Calculated properties

| formula | space group | system | theory | electronic density of states near the Fermi level (within about 0.4 eV) [states/eV per atom] |
|---|---|---|---|---|
| WPt5 | R32, #155 | - | SG4 | 0.878 |
| Hf2Ta3Nb2C7 | R-3m, #166 | zirconium atom occupying a tantalum lattice site (Zr_Ta) (site 1 of 2), 16.7% Zr-doped | r²SCAN | 0.271 |
| Ti4As3 | I-43d | - | GGA-PBEsol | 0.783 |
| Ta3AlB8 | P6/mmm, #191 | niobium atom occupying a tantalum lattice site (Nb_Ta) (site 1 of 2), 1 out of 12 | r2SCAN+SOC | 0.241 |